Crystal  Case  Method  Remark  Solute contribution to the specific grain boundary resistance [fΩ m²]  Specific resistance [fΩ m²]  Average probability of electron reflection [%]  Landauer conductance per unit area [×10¹⁵ S/m²]
Si solute at the bcc Mo Σ3 (110) twist boundary  taking the place of molybdenum atoms, 4.75 solute atoms per square nanometre  LAK + Landauer transport  the same calculation in r2SCAN missed its lab check on pure metals' clean boundaries; may not be converged  0.326  1.12  55.4  0.4956